When anticotunnite magnesium silicide is calculated with time-dependent r2SCAN, the main peak position of the TDDFT energy-loss function is 13.6 eV.
When PtLa (No. 63) is calculated with r2SCAN+rVV10, the formation energy is -1.24 eV per atom. In experiments on it, the formation enthalpy is -199 kJ/mol, or -1.03 eV/atom (298 K, high temperature calorimetry).
We ran r2SCAN on klockmannite copper(II) selenide and found that its formation energy is -0.18 eV per atom. Experimentally, it has a formation enthalpy of -39.5 kJ/mol (α, 298.15 K, direct synthesis calorimetry).
When CaLi$_2$Te$_2$ (No. 164) is calculated with r2SCAN, the average volume per atom is 26.7 Å^3/atom.